Simulation summary

Ba₂H₃NO₆ (P6̄2m, hexagonal) (ε_biax = +3.6% in the (0001) plane) was studied in DFT-PBEsol, where its calculated direct band gap equals 2.896 eV.

LiNbS₃ (R3c, rhombohedral) was studied in HSE06@PBE, where its calculated direct band gap equals 2.000 eV.

As measured, unstrained LiNbO3 (R3c) has a smallest direct gap of 3.8 eV (single crystal, optical absorption). Within DFT-PBE, lithium niobate (P2₁/c, monoclinic) (under uniaxial strain of +3% in the [010] direction) is found to have a calculated direct band gap of 3.286 eV.

In the lab, MgSe (zinc blende, F-43m) shows a band gap of 4.05 eV (300 K). NaCl-type magnesium selenide was studied in GW (G₀W₀@PBE), where its calculated direct band gap equals 3.720 eV.

Al₃GaO₁₂Zn₆ (Cm, monoclinic) was studied in AM05, where its calculated direct band gap equals 1.696 eV.

LiO₈Sb₃ (P2₁/c, monoclinic) was studied in r²SCANh, where its calculated direct band gap equals 2.591 eV.

MgCd5S6 (P31m) (+3% uniaxial strain along [0001], other dimensions held) was studied in DFT-PBEsol, where its calculated direct band gap equals 1.281 eV.

Within DFT-PBE, AlGa₂LuO₆ (Cm, monoclinic) is found to have a calculated direct band gap of 2.427 eV.

Within DFT-PBE, sanmartinite (zinc tungstate) (under uniaxial strain of -1% in the [010] direction) is found to have a calculated direct band gap of 2.879 eV.

In the lab, unstrained CdGa2Se4 (thiogallate, I-4) shows a smallest direct gap of 2.32 eV (300 K, allowed transition, optical). defect chalcopyrite CdGa2Se4 (I-4) (-2% biaxial strain in the (001) plane) was studied in DFT (LDA), where its calculated direct band gap equals 1.267 eV.

alpha-lithium aluminate was studied in GW (G₀W₀@PBEsol), where its calculated direct band gap equals 9.028 eV.

In experiments on CdAl2S4 (tetragonal, I-4), the band gap is 4.2 eV (approximate). Within PBE0@PBE, spinel CdAl2S4 (Fd-3m) is found to have a calculated direct band gap of 4.184 eV.